Simulation summary

GGA-PBE predicts that Ba1 O6 Sn1 Sr1 Ti1 in #82 (remark: doubtful: it includes the strain energy of another functional's geometry) has an E_mix (ref. Sr₂TiSnO₆ and Ba₂TiSnO₆, both I4/m) of 9.512 meV/atom.